At the HISS level, a Se vacancy with added O near the interface of amorphous Al2O3 on monolayer WSe2 (1.6 Å inside the WSe2 monolayer, measured from interface 1) (remark: one site in one model; shallow levels aren't counted; includes a wider rearrangement of the stack) shows a most stable charge state for E_F at the valence band maximum of monolayer WSe2 of 0.00 e and a most stable charge state for E_F at the CBM of single-layer WSe2 of -3 e.

At the r2SCAN+rVV10 level, near-interface H interstitial in the h-BN/ML WSe2 heterostructure (3.3 Å into the h-BN from interface 2, bonded to 1 N at charge +1, bonded to 2 B at charge -1) (remark: one site in one model; shallow levels aren't counted; includes a wider rearrangement of the stack) shows a most stable charge state for E_F at the valence band maximum of monolayer WSe2 of 1 e and a most stable charge state for E_F at the CBM of single-layer WSe2 of -1 e.